DFT results

With r2SCAN+rVV10, we obtain for a loss peak (mostly the O-H stretch of weakly hydrogen-bonded OH bonded to Si) in the infrared difference spectrum (after less before, reacting groups only, field normal to the surface, 20 cm-1 line width) of the step O-HfCl3* + H2O → O-HfCl2(OH)* + HCl (earlier: HfCl4 binds at O-H and loses Cl as HCl) on (101)-oriented alpha-cristobalite SiO2 with 4.9 Q3 Si-OH surface sites per nm² (lateral cell size 1.6 nm²) (remark: not checked against measurements; the product may have lower forms) a loss of infrared intensity per cell, expressed as that of a single line of equal height of 78 km/mol.

Calculations on a loss peak (mostly the Si-H stretch of SiH bonded to three Si) in the infrared difference spectrum (after less before, reacting groups only, field normal to the surface, 20 cm-1 line width) of the step Si-H* + SiMe3(NMe2) → Si-SiMe3* + HNMe2 on H/Si(110) at 1 ML coverage (one H atop each surface Si) (lateral cell size 1.3 nm²) with r2SCAN+rVV10 (remark: not checked against measurements; this method's intensities are noisy on Si and Ge, and weak ones by twofold or more; the product may have lower forms) yield a loss of infrared intensity per cell, expressed as that of a single line of equal height of 27 km/mol.